Cs₂Br₅Cl [P2₁/m, #11]; r2SCAN+rVV10; mass per unit volume: 3.97 g/cm3; E_hull (compound itself excluded from the hull): 0 meV per atom; atomisation energy per atom: 2.45 eV atom⁻¹